Hf$_3$NiIr$_2$Ga$_2$Al (space group Amm2, #38) / DFT-r2SCAN / Hf 5d PDOS per atom integrated over occupied states 3.0 / Hf 5d-band center vs. E$_F$ (occupied states) -2.93 eV / Ni 3d PDOS per atom integrated over occupied states 8.8 / Ni 3d-band center vs. E$_F$ (occupied states) -2.13 eV / Ir 5d PDOS per atom integrated over occupied states 7.9 / Ir 5d-band center vs. E$_F$ (occupied states) -3.34 eV
lithium ferrite (LiFe$_5$O$_8$) (space group P4$_3$32, #212) / r2SCAN+U / Fe 3d PDOS per atom integrated over occupied states 5.7 / Fe 3d-band center vs. VBM (occupied states) -5.62 eV / O 2p PDOS per atom integrated over occupied states 5.2 / O 2p-band center vs. VBM (occupied states) -3.06 eV
KTlRuO4 (space group P-1) / r2SCAN+rVV10 / K 3p PDOS per atom integrated over occupied states 5.9 / K 3p-band center vs. VBM (occupied states) -12.67 eV / Tl 6s PDOS per atom integrated over occupied states 1.7 / Tl 6s-band center vs. VBM (occupied states) -3.95 eV / Tl 6p PDOS per atom integrated over occupied states 0.6 / Tl 6p-band center vs. VBM (occupied states) -3.93 eV
Ru$_4$PdGa$_5$ (space group P4/mmm, #123) / DFT-r2SCAN / Ru 4d PDOS per atom integrated over occupied states 7.5 / Ru 4d-band center vs. E$_F$ (occupied states) -2.11 eV / Pd 4d PDOS per atom integrated over occupied states 9.3 / Pd 4d-band center vs. E$_F$ (occupied states) -3.72 eV / Ga 4s PDOS per atom integrated over occupied states 0.9 / Ga 4s-band center vs. E$_F$ (occupied states) -7.61 eV
YPd$_2$In$_7$ (space group I4/mmm, #139) / DFT-r2SCAN / Y 4d PDOS per atom integrated over occupied states 2.4 / Y 4d-band center vs. E$_F$ (occupied states) -2.32 eV / Pd 4d PDOS per atom integrated over occupied states 9.3 / Pd 4d-band center vs. E$_F$ (occupied states) -3.52 eV / In 5s PDOS per atom integrated over occupied states 1.1 / In 5s-band center vs. E$_F$ (occupied states) -5.74 eV
TaPd$_{12}$Ga$_3$ (space group P4/mmm, #123) / DFT-r2SCAN / Ga 4p PDOS per atom integrated over occupied states 1.9 / Ga 4p-band center vs. E$_F$ (occupied states) -3.78 eV
Ti$_3$BiTe (space group P2$_1$/m, #11) / DFT-r2SCAN / Ti 3d PDOS per atom integrated over occupied states 3.0 / Ti 3d-band center vs. E$_F$ (occupied states) -1.54 eV / Bi 6s PDOS per atom integrated over occupied states 1.7 / Bi 6s-band center vs. E$_F$ (occupied states) -11.68 eV / Bi 6p PDOS per atom integrated over occupied states 3.7 / Bi 6p-band center vs. E$_F$ (occupied states) -3.40 eV
La$_2$PdPtSn$_4$ (space group Pm, #6) / DFT-r2SCAN / La 5d PDOS per atom integrated over occupied states 2.1 / La 5d-band center vs. E$_F$ (occupied states) -2.29 eV / La 4f PDOS per atom integrated over occupied states 0.2 / La 4f-band center vs. E$_F$ (occupied states) -1.53 eV / Pd 4d PDOS per atom integrated over occupied states 9.3 / Pd 4d-band center vs. E$_F$ (occupied states) -3.60 eV
WFe$_4$Rh (space group F$\bar{4}$3m, #216) / DFT-r2SCAN / W 5d PDOS per atom integrated over occupied states 5.0 / W 5d-band center vs. E$_F$ (occupied states) -2.92 eV / Fe 3d PDOS per atom integrated over occupied states 6.8 / Fe 3d-band center vs. E$_F$ (occupied states) -2.66 eV / Rh 4d PDOS per atom integrated over occupied states 8.3 / Rh 4d-band center vs. E$_F$ (occupied states) -2.85 eV
CuFeP$_2$O$_7$ (space group P1, #1) / r2SCAN+U / Cu 3d PDOS per atom integrated over occupied states 9.3 / Cu 3d-band center vs. VBM (occupied states) -2.25 eV / Fe 3d PDOS per atom integrated over occupied states 6.0 / Fe 3d-band center vs. VBM (occupied states) -4.40 eV / P 3p PDOS per atom integrated over occupied states 0.9 / P 3p-band center vs. VBM (occupied states) -7.13 eV
Li$_3$Ni$_2$CoO$_6$ (space group C2/m, #12) / r2SCAN+U / Ni 3d PDOS per atom integrated over occupied states 8.1 / Ni 3d-band center vs. VBM (occupied states) -3.76 eV / Co 3d PDOS per atom integrated over occupied states 7.2 / Co 3d-band center vs. VBM (occupied states) -2.32 eV / O 2p PDOS per atom integrated over occupied states 5.1 / O 2p-band center vs. VBM (occupied states) -3.56 eV
Mg$_3$MnIr$_2$ (space group Fd$\bar{3}$m, #227) / DFT-r2SCAN / Mn 3d PDOS per atom integrated over occupied states 5.7 / Mn 3d-band center vs. E$_F$ (occupied states) -2.92 eV / Ir 5d PDOS per atom integrated over occupied states 8.4 / Ir 5d-band center vs. E$_F$ (occupied states) -2.77 eV